Calculated properties

α-cristobalite SiO$_{2}$(101) with 4.9 Q³ silanols/nm², C atom (in a molecule with no bond to the surface; bonded to 3 C and Hf; one of 2 alike) of intact adsorbed Hf(MeCp)2Me(OMe), adsorption density 0.61 nm⁻² by r2SCAN ΔSCF on r2SCAN+rVV10 geometries (remark: not checked against measurements) → core-level C 1s binding-energy shift (relative to C bonded to 3 C and Hf in gaseous Hf(MeCp)2Me(OMe)) 0.13 eV
hydroxyl-covered monoclinic HfO$_{2}$($\bar{1}$11) with OH densities of 2.3 nm⁻² (terminal) and 2.3 nm⁻² (bridging), C atom (bonded to N and 3 C; one of 2 alike) of intact adsorbed Mo(NtBu)2(NMe2)2, adsorption density 0.57 nm⁻² by PBEsol ΔSCF on r2SCAN+rVV10 geometries (remark: not checked against measurements) → core-level C 1s binding-energy shift (relative to C bonded to N and 3 C in gaseous Mo(NtBu)2(NMe2)2) -0.09 eV
SiO$_{2}$ on the basal planes of 4H-SiC, C atom (bonded to 1 H at 1.10 Å and 3 Si at 1.86 to 1.87 Å; bonded to the added H; 1.0 Å into the 4H-SiC from the interface at the Si face (0001) of 4H-SiC) at a Si vacancy with added 3 H (charge 0; spin moment 1 μB; 3.1 Å into the 4H-SiC from the interface at the Si face (0001) of 4H-SiC) in a stack by r2SCAN ΔSCF on HSE06 geometries (remark: atoms' shifts narrowly missed their lab check; one small model of the interface; the mean of any spin-split line) → C 1s core-level shift relative to the mean binding energy inside defect-free 4H-SiC 0.42 eV